formula, case, theory, remark, 0 K dissociation energy [eV]
the gas-phase dissociation Ge(SiMe3)Cl3⁺ → Ge(SiMe3)Cl2 + Cl⁺, -, ωB97M-V//ωB97X-D3(BJ), not checked against measurements, 7.78
the gas-phase dissociation GaMe(SiMe3)⁺ → GaMe⁺ + SiMe3, -, ωB97M-V//ωB97X-D3(BJ), not checked against measurements, 3.63
gas-phase dissociation Ta(NEtMe)3⁺ → Ta(NEtMe)2 + NEtMe⁺ (rearranged), -, ωB97M-V//ωB97X-D3(BJ), not checked against measurements, 3.98
the gas-phase dissociation GaHCl⁺ → GaCl + H⁺, -, ωB97M-V//ωB97X-D3(BJ), not checked against measurements, 6.86
gas-phase fragmentation of precursor ion [As(OH)₃]⁻ (a loose complex) to product ion [As(OH)₂]⁻ by neutral loss of OH, -, ωB97M-V//ωB97X-D3(BJ), not checked against measurements, 3.42
decomposition of gaseous GaCl₂(OH₂)⁻ (loosely associated fragments) into neutral GaCl(OH₂) and the Cl⁻ anion, -, ωB97M-V//ωB97X-D3(BJ), not checked against measurements, 1.68
the gas-phase dissociation ZrMeF⁻ → ZrMe + F⁻, -, ωB97M-V//ωB97X-D3(BJ), not checked against measurements; a ground state's spin is unsure, 4.20
the gas-phase dissociation SiF3(OSiMe3)⁻ → SiF2(OSiMe3) + F⁻, -, ωB97M-V//ωB97X-D3(BJ), not checked against measurements; the ion is at best metastable; a dipole-bound anion wouldn't show in this basis, 3.07
NCO elimination from gaseous Hf(NCO)₃⁺ yielding Hf(NCO)₂⁺, -, ωB97M-V//ωB97X-D3(BJ), not checked against measurements, 5.22
gas-phase dissociation ZnEtBr⁻ → ZnEt⁻ + Br, -, ωB97M-V//ωB97X-D3(BJ), not checked against measurements, 3.55
the gas-phase dissociation NiCl(NH2)⁻ → Ni(NH2) + Cl⁻, -, ωB97M-V//ωB97X-D3(BJ), not checked against measurements, 2.64
gas-phase dissociation BiPh⁺ → Bi⁺ + Ph, -, ωB97M-V//ωB97X-D3(BJ), not checked against measurements; an atom's spin-orbit lowering may be too small, 2.28
gas-phase dissociation Ga(dmae)⁺ → Ga⁺ + dmae, dmae: 2-dimethylaminoethoxo, ωB97M-V//ωB97X-D3(BJ), not checked against measurements, 2.72
the gas-phase dissociation pyrazole⁺ → C3H3N2 (SMILES C1=C[N]N=C1) + H⁺, -, ωB97M-V//ωB97X-D3(BJ), not checked against measurements, 8.94
gas-phase fragmentation [Co(O₂CH)]⁺ → Co⁺ + O₂CH, -, ωB97M-V//ωB97X-D3(BJ), not checked against measurements, 3.78
dissociation of Nb(O)H₂⁻ into Nb(O)H⁻ and H in the gas phase, -, ωB97M-V//ωB97X-D3(BJ), not checked against measurements; a ground state's spin is unsure, 3.37
the gas-phase dissociation RuCp2⁺ → RuCp⁺ + Cp, -, ωB97M-V//ωB97X-D3(BJ), not checked against measurements, 4.45
gas-phase dissociation HfMeF⁻ → HfF⁻ + CH3, -, ωB97M-V//ωB97X-D3(BJ), not checked against measurements, 3.44
CO⁺ formation by elimination of neutral GaBr₃ from gas-phase GaBr₃(CO)⁺, -, ωB97M-V//ωB97X-D3(BJ), not checked against measurements, 4.48
gas-phase dissociation SiMe3(dmae)⁺ → SiMe2(dmae) + CH3⁺, dmae: 2-dimethylaminoethoxo, ωB97M-V//ωB97X-D3(BJ), not checked against measurements, 6.40
gas-phase dissociation SiH2(OtBu)⁺ → SiH2 + OtBu⁺ (rearranged), -, ωB97M-V//ωB97X-D3(BJ), not checked against measurements, 2.92
the gas-phase dissociation CFBrI⁺ → CFI⁺ + Br, -, ωB97M-V//ωB97X-D3(BJ), not checked against measurements, 3.52
loss of Cl⁺ from gas-phase BCl(OH)₂⁺ leaving neutral B(OH)₂, -, ωB97M-V//ωB97X-D3(BJ), not checked against measurements, 6.90
gas-phase fragmentation of the CoF(CO)⁻ anion to F⁻ and neutral Co(CO), -, ωB97M-V//ωB97X-D3(BJ), not checked against measurements; spin-contaminated, 3.62
the gas-phase dissociation MoHCl3⁻ → MoCl3 + H⁻, -, ωB97M-V//ωB97X-D3(BJ), not checked against measurements, 4.16
dissociation of gas-phase MoF₅(OH)⁺ into MoF₄(OH)⁺ and F, -, ωB97M-V//ωB97X-D3(BJ), not checked against measurements; a structure keeps a stray imaginary mode, 1.24
gas-phase dissociation Htfac⁻ → CH3C(O)CHC(CF2)OH + F⁻, parent molecule: trifluoroacetylacetone (enol), ωB97M-V//ωB97X-D3(BJ), not checked against measurements, 2.35
gas-phase dissociation Hf(MeCp)(NMe2)⁺ (rearranged) → Hf(MeCp) + NMe2⁺, -, ωB97M-V//ωB97X-D3(BJ), "not checked against measurements; a ground state's spin is unsure; the ion is taken intact, though it has a lower isomer", 7.22
the gas-phase dissociation HfCp(NMe2)⁻ → Hf(NMe2) + Cp⁻, -, ωB97M-V//ωB97X-D3(BJ), not checked against measurements, 2.67
gas-phase dissociation Sr(C5Me5)2⁺ → Sr(C5Me5)⁺ + C5Me5, -, ωB97M-V//ωB97X-D3(BJ), not checked against measurements, 1.65
gas-phase dissociation HiPr-amd⁺ → CH3CHNC(CH3)NHCH(CH3)2⁺ + CH3, "parent molecule: N,N'-diisopropylacetamidine", ωB97M-V//ωB97X-D3(BJ), not checked against measurements, 0.73
gas-phase dissociation cyclohexene⁺ → C6H9⁺ (SMILES [CH]1C=CCCC1) + H, -, ωB97M-V//ωB97X-D3(BJ), not checked against measurements, 1.79